First-principles data

Formula  Symmetry  Case  Functional  Result  experiment
Zn2STe  I-42d  -  r2SCAN50  calculated smallest direct gap 4.998 eV  -
PbTiGeO5  C2/c  -  HSE06  calculated smallest direct gap 3.201 eV  -
NaCs3S4  Immm  -  B1WC  calculated smallest direct gap 2.810 eV  -
Al4Ga4Te3SeS4  P3m1  -4.5% uniaxial strain along [11-20]  PBEsol0  calculated smallest direct gap 1.717 eV  -
Hg3BeSeTe3  Amm2  at 2 GPa  HSE06  calculated smallest direct gap 0.624 eV; median optical transition energy 4.130 eV  -
C4H10S  P1  -  DD-r2SCANH  calculated smallest direct gap 7.311 eV  -
NaRbCsAs  P6_3mc  -  HSE06  calculated smallest direct gap 0.711 eV  -
AlKTe2  P4_2/m  -1.5% biaxial strain in the (001) plane  SOGGA  calculated smallest direct gap 2.159 eV  -
Al2SnO4  Cmcm  -  DD-r2SCANH  calculated smallest direct gap 3.192 eV  -
Ga3In5As8  Pmm2  Pmm2 order with 38% unlike pairs  revPBE0  calculated smallest direct gap 1.166 eV  -
C6H6N4O2  P-1  +3% biaxial strain in the (001) plane  r2SCAN  calculated smallest direct gap 2.825 eV  -
SnMg2S4  I-42m  +2.4% biaxial strain in the (100) plane  HSE06  calculated smallest direct gap 3.625 eV; strain energy 3.377 meV atom⁻¹; average in-plane stress (σxx + σyy)/2 (tensile > 0) 0.891 GPa  unstrained SnMg2S4 (orthorhombic, Pnma): band gap 2.05 eV (approximate)
Xe  P6_3/mmc  -  HSE06+D3  calculated smallest direct gap 7.381 eV  Xe (solid, Fm-3m): band gap 9.3 eV (55 K)
tetragonal NbYO4  -  -  LC-ωPBE  calculated smallest direct gap 11.29 eV; median optical transition energy 15.94 eV  NbYO4 (C2/c): optical gap 4.3 eV (luminescence excitation spectrum)
Pb2Cd2S2SeTe  Amm2  -  HSE06  calculated smallest direct gap 1.348 eV  -
Al2ScLaO6  Imm2  +1.6% biaxial strain in the (001) plane, other dimensions held  vdW-DF  calculated smallest direct gap 3.713 eV  -